Simulation summary

r2SCAN+rVV10 gives P3 S1 Te3 Y8 (#166) a computed fundamental gap including spin–orbit effects of 0.00 eV.

DFT-r2SCAN predicts that Al1 Ba1 Sr2 (#123) has a volume of 45.1 Å^3/atom.

DFT-r2SCAN gives Al5 In1 Y6 (#71) a lightness (L*) of 83, a redness (a*) of 0.00, a color parameter b* of 1 and a C*$_{ab}$ of 1.

r2SCAN+rVV10 shifted to the HSE06 gap predicts that KCuUTe3 (Cmcm) has a refractive index n (λ → ∞) of 2.71, an ε$_{∞}$ of 7.32, a real part of the complex refractive index at 589 nm of 3.51, an optical anisotropy Δn in the long-wavelength limit of 0.382, a refractive-index anisotropy at 589 nm of 1.533 and a direct optical absorption onset E$_{onset}$ at 1 μm⁻¹ of 1.99 eV.

DFT-r2SCAN gives MgPtP (Pmc21) a lightness (L*) of 72, a redness (a*) of 1, a color parameter b* of 1 and a C*$_{ab}$ of 1.

r2SCAN+rVV10 gives Tl$_{3}$CmS$_{3}$ (#11) an energy above the convex hull of 0.0 meV atom⁻¹, a cohesive energy of 4.03 eV/atom, a ρ of 7.77 g/cm3, a net magnetic moment of 0.00 μB per formula unit and a formation energy per atom including spin-orbit coupling of -1.044 eV/atom.

r2SCAN+rVV10 gives Cd1 Cl5 Na1 Tl2 (#36) a band center ε_3p − E$_{VBM}$ of occupied Cl states of -2.08 eV.

r2SCAN+rVV10 predicts that O4 P1 Sn2 (#5) has a Bader partial charge averaged over Sn sites of 1.12 e, a Bader partial charge averaged over P sites of 3.86 e and a Bader partial charge averaged over O sites of -1.52 e.

DFT-r2SCAN gives Ba2 Hf1 La1 O6 (#12) an electron occupation of the 5d subshell per hafnium atom of 1.8, a centre of gravity of the occupied Hf 5d states with respect to the Fermi energy of -2.37 eV, an electron occupation of the 2p subshell per oxygen atom of 5.0 and a centre of gravity of the occupied O 2p states with respect to the Fermi energy of -1.38 eV.

DFT-r2SCAN predicts that C2 Se3 Te1 Y6 (#12) has a centre of gravity of the occupied Te 5p states with respect to the Fermi energy of -4.25 eV, an electron occupation of the 4p subshell per selenium atom of 4.7 and a centre of gravity of the occupied Se 4p states with respect to the Fermi energy of -4.23 eV.

DFT-r2SCAN gives Hf1 In6 Sc1 (#123) a Bader partial charge averaged over Sc sites of 1.38 e, a Bader partial charge averaged over Hf sites of 1.12 e and a Bader partial charge averaged over In sites of -0.42 e.

r2SCAN+rVV10 predicts that Br6 Ca1 Na2 Pb1 (#146) has a Ca–Br nearest-neighbor distance of 2.87 Å, a Na–Br nearest-neighbor distance of 2.88 Å and a Pb–Br nearest-neighbor distance of 2.99 Å.

DFT-r2SCAN predicts that Ni3Ga2S2 (R-3m) has a shear modulus μ of 41.8 GPa, an E-modulus of 109 GPa, a Poisson's ratio σ of 0.31, a ρ of 6.37 g/cm3, an inverse volume compressibility of 94.8 GPa and a universal anisotropy factor A$_{U}$ of 1.2.

r2SCAN shifted to the HSE06 gap + SOC gives Ag1 H1 I2 (#49) a direct optical absorption onset E$_{onset}$ at 1 μm⁻¹ of 3.56 eV, a computed absorption threshold measured from the band-gap energy of 0.19 eV, a direct optical absorption onset E$_{onset}$ at 10 μm⁻¹ of 4.25 eV, an α$_{dir}$(589 nm) of 0.00 per μm and an ideal solar cell efficiency for a 0.5 μm thick absorber with direct absorption only of 1.3 %.

DFT-r2SCAN predicts that Nb14 Pd1 W1 (#65) has a volume of 17.6 Å^3/atom.

r2SCAN+rVV10 shifted to the HSE06 gap gives Cs3 S6 Tm2 Y1 (#12) (remark: 4f levels left out) a direct optical absorption onset E$_{onset}$ at 1 μm⁻¹ of 3.67 eV, a computed absorption threshold measured from the band-gap energy of 0.64 eV, a direct optical absorption onset E$_{onset}$ at 10 μm⁻¹ of 3.83 eV, an α$_{dir}$(589 nm) of 0.00 per μm and an ideal solar cell efficiency for a 0.5 μm thick absorber with direct absorption only of 0.5 %.

DFT-r2SCAN gives Bi1 F6 In1 Zn1 (#149) an avg. Bader vol. (Bi) of 18.5 Å³, an avg. Bader vol. (Zn) of 8.7 Å³, an avg. Bader vol. (In) of 31.0 Å³ and an avg. Bader vol. (F) of 17.2 Å³.

DFT-r2SCAN gives O6 Pb1 Pt1 Sr2 (#14) a volume of 13.6 Å^3/atom.

DFT-r2SCAN gives Ge2 Mn2 Yb1 (#139) an electron occupation of the 5d subshell per ytterbium atom of 1.9, a centre of gravity of the occupied Yb 5d states with respect to the Fermi energy of -4.18 eV, an electron occupation of the 4f subshell per ytterbium atom of 13.7, a centre of gravity of the occupied Yb 4f states with respect to the Fermi energy of -0.34 eV, an electron occupation of the 3d subshell per manganese atom of 5.6 and a centre of gravity of the occupied Mn 3d states with respect to the Fermi energy of -3.19 eV.

r2SCAN shifted to the HSE06 gap gives Np1 O8 S2 (#12) a refractive index n (λ → ∞) of 1.84, an ε$_{∞}$ of 3.38, a real part of the complex refractive index at 589 nm of 1.87, an optical anisotropy Δn in the long-wavelength limit of 0.229, a refractive-index anisotropy at 589 nm of 0.256 and an Abbe number of 32.

r2SCAN+rVV10 shifted to the HSE06 gap predicts that KNa2Sn2Br7 (Imm2) has a computed absorption threshold measured from the band-gap energy of 0.00 eV, a direct optical absorption onset E$_{onset}$ at 10 μm⁻¹ of 2.29 eV, an α$_{dir}$(589 nm) of 7.0 per μm and an ideal solar cell efficiency for a 0.5 μm thick absorber with direct absorption only of 31.6 %.

DFT-r2SCAN gives Ag1 S1 Se1 Y1 (#35) a computed smallest direct band-gap energy E$_{g}$,dir of 1.33 eV.

DFT-r2SCAN gives C3 Ga3 Nb4 Ti2 (#15) an electron occupation of the 4p subshell per gallium atom of 2.2, a centre of gravity of the occupied Ga 4p states with respect to the Fermi energy of -2.90 eV, an electron occupation of the 2p subshell per carbon atom of 3.2 and a centre of gravity of the occupied C 2p states with respect to the Fermi energy of -4.41 eV.

DFT-r2SCAN gives Ag5 Al5 Y2 (#47) a real part of the dielectric constant at a wavelength of 633 nm of 4.8 and an ε″(633 nm) of 21.